Calculated properties

[HSEsol] Fe7Co2 (P-31m, #162) (remark: doubtful: the cells may be in different spin or electronic states, so their differences needn't come from the stated change): volume = 9.5 Å³ per atom
[BLYP] ZrScSb (P4/nmm): density of states within about 0.4 eV of the Fermi level = 0.924 states/eV per atom
[DFT-LDA] GaHg2CuS4 (I-4, #82) (remark: without LO-TO splitting): top optical phonon = 352 cm⁻¹
[PET-MAD-S 1.6+D3(BJ) (machine-learned potential)] Sn2HfS5Se (Cm, #8): energy of formation = -0.96 eV per atom
[N12] Si3C2Ge (I-4m2, #119), biaxially strained by +3% in the (100) plane: volume = 12.8 Å³ per atom
[r2SCAN+rVV10] ZnAgLi2 (P4/mmm, #123), pressurized to 6 GPa: volume = 13.2 Å³ per atom
[HSE12s] Be3Zn3S2Se4 (Cm): calculated band gap = 3.64 eV
[DFT (PBEsol)] PtMo3Nb4 (Pmmm, #47): volume = 16.3 Å³ per atom